compound  symmetry  system  functional  remark  result
rutile SnO2  P42/mnm  C on O's site  DFT-HSE06  an unsure finite-size correction; the host's gap may be too narrow  transition level above valence band (+6/+4) 1.15 eV; transition level below conduction band (+6/+4) 1.72 eV
β-silicon nitride  P6_3/m  P_N, 6h lattice site, first shell of 3 Si atoms, mean neighbour separation 1.74 Å  DD-RSH-CAM  a charge may not be stable; the carriers may be the host's own  transition level above valence band (+4/+3) 0.16 eV; transition level below conduction band (+4/+3) 6.73 eV; transition level above valence band (+3/+2) 0.25 eV; transition level below conduction band (+3/+2) 6.63 eV; transition level above valence band (+2/+1) 0.44 eV; transition level below conduction band (+2/+1) 6.44 eV
bixbyite indium(III) oxide  -  v_O, total spin moment of 0 μB in the +2 charge state and 1 μB in the +1 charge state  DFT-r2SCAN  one charge would lose its carrier to a band; this method missed its lab check  transition level above valence band (+2/+1) 1.69 eV; transition level below conduction band (+2/+1) -0.02 eV
rhombohedral YOF  R-3m  interstitial N  DFT-HSE06  a lower state may be missing; the guest may have taken a host atom's site; the host's gap may be too narrow; this method missed its lab check  transition level above valence band (-1/-3) 4.11 eV; transition level below conduction band (-1/-3) 2.52 eV
2H-tungsten diselenide  -  As_Se  DFT-HSE06  may be too deep; not checked against measurements  transition level above valence band (0/-1) 0.15 eV; transition level below conduction band (0/-1) 1.36 eV
cubic yttria  -  Ru_i  DFT-HSE06  a lower state may be missing; less sure for a partly filled d or f shell; the carriers may be the host's own; a charge may not be stable; the host's gap may be too narrow; this method missed its lab check  transition level above valence band (+4/+3) 0.52 eV; transition level below conduction band (+4/+3) 5.13 eV
triclinic HfZrO4 (HZO)  P-1  Si_Hf, alloy with an ordered atomic arrangement  G₀W₀@r²SCAN + r²SCAN relaxation energies  the carriers may be the host's own; a charge may not be stable; the host's gap may be too narrow; the carriers probably lie mostly on the host's atoms; not converged with the cell's size; not checked against measurements  transition level above valence band (+4/+3) 0.76 eV
rhombohedral ZnInGaO4 (indium gallium zinc oxide)  R3m  Cr_Ga  DD-RSH-CAM  less sure for a partly filled d or f shell; a charge may not be stable; the host's gap may be too wide; this method missed its lab check  transition level above valence band (+2/+1) 0.28 eV; transition level below conduction band (+2/+1) 4.19 eV; transition level above valence band (0/-1) 4.42 eV; transition level below conduction band (0/-1) 0.04 eV
an extra Cu atom in hydrogenated amorphous silicon carbonitride (SiCN:H) with 39% H  -  mean over cells' lowest sites  PBEsol on r²SCAN geometries  not checked against measurements; the glass is a bond-switching model; an electronic state is unsure; inside a band  transition level above valence band (+2/+1) -0.66 eV
sp²-bonded a-BN with one extra Sn atom  -  ground-state site in each structural model, averaged over models  r²SCAN+rVV10 on r²SCAN geometries  not checked against measurements; the glass is a bond-switching model; the guest binds to a flaw of the glass in some cells; an electronic state is unsure; charge or spin leaves the guest in some cells  transition level above valence band (+1/0) 1.20 eV
monoclinic WO3 (tungsten(VI) oxide)  P2_1/c  Ti_i  DFT-HSE06  a lower state may be missing; a less sure level; less sure for a partly filled d or f shell; the host's gap is unsure; this method missed its lab check  transition level above valence band (+4/+3) 2.93 eV; transition level below conduction band (+4/+3) 0.18 eV
tetragonal hafnia  -  Sn_Hf  DD-RSH-CAM  -  transition level above valence band (0/-2) 5.09 eV; transition level below conduction band (0/-2) 2.23 eV
α-quartz SiO2  P3221  C on Si's site, net spin 1 μB at charge -1 and 0 μB at charge -2  DD-r²SCAN  it has rearranged away from the named sites; one charge is never the lowest (negative U); the same atoms are lower as another defect  transition level above valence band (-1/-2) 9.30 eV; transition level below conduction band (-1/-2) 1.28 eV
an adatom of Mo on free-standing monolayer 2H-MoSe2  -  -  DFT-HSE06  the same atoms are lower as another defect; a charge is only barely stable; such values missed their lab check  transition level above valence band (0/-1) 1.90 eV; transition level below conduction band (0/-1) 0.08 eV; transition level relative to the vacuum level (0/-1) -3.82 eV; transition level above valence band (-1/-2) 2.06 eV; transition level below conduction band (-1/-2) -0.08 eV; transition level relative to the vacuum level (-1/-2) -3.67 eV
alpha-aluminum oxide  -  v_O-v_O associate, most stable geometry for each charge state  DFT-HSE06  not checked against measurements  transition level above valence band (+1/0) 4.31 eV; pressure coefficient of the transition level's height above the valence band (+1/0) -13 meV/GPa; pressure coefficient of the transition level's depth below the conduction band (+1/0) 64 meV/GPa
4H-silicon carbide  -  O_C-v_Si associate, on a hexagonal C lattice site and a quasi-cubic Si lattice site, total spin moment 1 μB in the +1 charge state and 2 μB in the 0 charge state  DFT-HSE06  may be a broken-symmetry spin state  transition level above valence band (+1/0) 1.03 eV; transition level below conduction band (+1/0) 2.11 eV
anatase titania  -  Al_i  DD-RSH-CAM  a lower state may be missing; this method missed its lab check  transition level above valence band (+3/+2) 4.46 eV; transition level below conduction band (+3/+2) 0.20 eV
interstitial Cu in amorphous Y2Si2O7  -  ground-state site in each structural model, averaged over models  DFT-r2SCAN  not checked against measurements; a learned potential made the glass  transition level above valence band (+2/+1) 1.56 eV; transition level above valence band (+1/-1) 3.44 eV
tetragonal zirconium dioxide  -  Mo_Zr  G₀W₀@r²SCAN + r²SCAN relaxation energies  less sure for a partly filled d or f shell; the host's gap may be too narrow; not converged with the cell's size; not checked against measurements  transition level above valence band (+2/+1) 2.81 eV
ZB gallium(III) arsenide  -  W_Ga  r²SCAN with HSE06 band edges  spin-orbit coupling matters here, and is left out; less sure for a partly filled d or f shell  transition level above valence band (+1/0) 0.89 eV; transition level below conduction band (+1/0) 0.46 eV; transition level above valence band (0/-1) 1.24 eV; transition level below conduction band (0/-1) 0.12 eV
AlSb  F-43m  P on Al's site  DFT-HSE06  spin-orbit coupling matters here, and is left out  transition level above valence band (+2/+1) 0.33 eV; transition level below conduction band (+2/+1) 1.43 eV; transition level above valence band (+1/0) 0.73 eV; transition level below conduction band (+1/0) 1.03 eV; transition level above valence band (0/-1) 1.60 eV; transition level below conduction band (0/-1) 0.16 eV
N_O defect in a-In-Ga-Zn-O with a cation ratio of In:Ga:Zn = 10:1:1  -  O site, original bond lengths 1.83 Å (Ga), 1.94 Å (Zn), 2.13 Å (In)  DFT-r2SCAN  a learned potential made the glass; not checked against measurements, and a related check on crystals missed; one site in one model; may include the glass's own relaxation  transition level above valence band (+1/-1) 1.21 eV
h-boron nitride  P6_3/mmc  Ta_B  DD-RSH-CAM  spin-orbit coupling matters here, and is left out; less sure for a partly filled d or f shell  transition level above valence band (-1/-2) 5.98 eV; transition level below conduction band (-1/-2) 0.75 eV
substitutional N on the Se site of freestanding single-layer Janus MoSSe (2H phase)  -  -  r²SCAN+rVV10  such values missed their lab check  transition level above valence band (+1/0) -0.09 eV; transition level below conduction band (+1/0) 1.76 eV; transition level relative to the vacuum level (+1/0) -5.97 eV; transition level above valence band (0/-1) 0.84 eV; transition level below conduction band (0/-1) 0.83 eV; transition level relative to the vacuum level (0/-1) -5.04 eV